{"compound": "RbCu2TaTe4", "space_group": "Ama2", "system": "temperature: 300", "method": "Boltzmann equation in PET-MAD, on a structure that the potential relaxed and DFT didn't", "wave-like tunneling fraction of κL at 300 K from the Boltzmann transport equation with a machine learning potential [%]": 20.00, "4ph share of the total scattering rate of heat-carrying phonons at 300 K (phonon BTE with an ML potential) [%]": 17.8, "phonon mean free path at 50% cumulative lattice thermal conductivity at 300 K (BTE, machine-learning potential) [nm]": 7.8, "MLIP lattice thermal conductivity in the a direction at 300 K from the phonon BTE [W m-1 K-1]": 0.30, "lattice thermal conductivity along the b axis at 300 K from the Boltzmann transport equation with a machine-learning potential [W m-1 K-1]": 0.22, "c-axis phonon thermal conductivity κph at T = 300 K (Boltzmann transport equation, MLFF) [W m-1 K-1]": 0.58}
{"compound": "hexagonal Cu4InMn", "space_group": "P6_3mc", "method": "r2SCAN", "formation enthalpy [eV/atom]": -0.06}
{"compound": "TiCu3", "space_group": "Pmmn", "method": "G0W0 from r2SCAN", "τe at 2 eV (G₀W₀) [fs]": 2.75, "G0W0 electron inelastic mean free path at 2 eV [nm]": 0.8, "G0W0 electron inelastic mean free path at 5 eV [nm]": 0.7, "G0W0 hole lifetime at 2 eV [fs]": 9.5, "G0W0 hole inelastic mean free path at 2 eV [nm]": 2.0}
{"compound": "orthorhombic B2TiW", "space_group": "Amm2", "method": "the Boltzmann equation for a metal (on r2SCAN's electron-phonon coupling, with PBEsol's spin-orbit correction)", "electron mean free path λ at 300 K (r2SCAN, with any SOC correction) [nm]": 18.1, "ρph(300 K) from r2SCAN with any SOC correction [μΩ-cm]": 12.83, "ρ(300 K) for 8 nm × 8 nm wire (r2SCAN, SOC-corrected where applicable) [μΩ-cm]": 28.0, "Drude momentum relaxation time of electrons at 300 K in r2SCAN, with any spin-orbit coupling correction included [fs]": 28.6, "ratio of the largest to the smallest principal resistivity": 1.58, "intrinsic (phonon-limited) resistivity along the easy transport direction at 300 K [μΩ-cm]": 11.14}
{"compound": "monoclinic CN2Na2", "space_group": "C2/m", "method": "r2SCAN", "κ_lat along the a axis at 300 K from the phonon Boltzmann equation in r2SCAN [W m-1 K-1]": 5.41, "κph(300 K) parallel to b from the Peierls–Boltzmann equation at the r²SCAN level [W m-1 K-1]": 5.64, "r2SCAN BTE lattice thermal conductivity along c at 300 K [W m-1 K-1]": 4.44, "phonon mean free path at 50% cumulative lattice thermal conductivity at 300 K (BTE, r2SCAN) [nm]": 7.0, "Tr(κL)/3 of the isotopically pure material at 300 K (BTE, r2SCAN functional) [W m-1 K-1]": 5.36, "r2SCAN BTE 4ph share of heat-carrying phonon scattering at T = 300 K [%]": 33.4}
{"compound": "hexagonal Nb3S6Ti", "space_group": "P6_322", "method": "r2SCAN", "light transmittance τv of a layer of thickness 10 nm under daylight illumination [%]": 31, "plasmonic quality factor −ε1/ε2 at 633 nm": 0.00, "633 nm reflectivity [%]": 45, "reflectance difference between polarizations at 633 nm [points]": 6, "average interband ε2 from 800 to 2500 nm": 6.3, "average C_abs/V of a small sphere in water (λ = 700–1350 nm) [μm² per μm³]": 2.28}
{"compound": "BiScO4", "space_group": "P2/c", "method": "r2SCAN+rVV10", "crystallographic density Dx [g/cm3]": 7.03, "energy relative to the most stable decomposition products [meV per atom]": 20, "energy of cohesion [eV/atom]": 5.20}
{"compound": "LaNbO3(TeO3)", "space_group": "P-1", "method": "HSE06", "electronic part of the relative permittivity (εel)": 4.14, "wavenumber of the lowest optical phonon at the Γ point [cm^-1]": 66, "maximum zone-center phonon frequency with LO-TO splitting [cm^-1]": 975}
{"compound": "rhombohedral Ba3Cr2Se6", "space_group": "R-3c", "method": "Boltzmann equation in r2SCAN", "remark": "without scattering by spins", "ratio of the largest to the smallest principal lattice thermal conductivity at 300 K calculated with r2SCAN": 1.33, "smallest principal value of the lattice thermal conductivity tensor at 300 K calculated with the r²SCAN functional [W m-1 K-1]": 1.13, "r2SCAN BTE lattice thermal conductivity at 300 K, averaged over x, y and z [W m-1 K-1]": 1.26}
{"compound": "AlGdO3 perovskite", "method": "r2SCAN", "phonon mean free path at 50% cumulative lattice thermal conductivity at 300 K (BTE, r2SCAN) [nm]": 82.9, "r2SCAN BTE 4ph share of heat-carrying phonon scattering at T = 300 K [%]": 5.0}
{"compound": "Ti4C3N", "space_group": "R-3m", "method": "r2SCAN", "minimum over directions of the phonon-limited resistivity ρ at 300 K (r2SCAN, with SOC correction if any) [μΩ-cm]": 11.97}
{"compound": "AlSiCN", "space_group": "P3m1", "method": "HSE06", "theoretical lowest direct bandgap [eV]": 5.41, "crystallographic density Dx [g/cm3]": 3.25, "energy relative to the most stable decomposition products [meV per atom]": 35}